We ran r²SCAN+U on NiMg$_2$SrF$_8$ in Cmmm and found that its VB1–VB2 splitting in the spin channel of the VBM is 0.04 eV. We ran r²SCAN+rVV10 on PtK$_2$I$_6$ in P4/mnc and found that its VB1–VB2 splitting is 0.00 eV.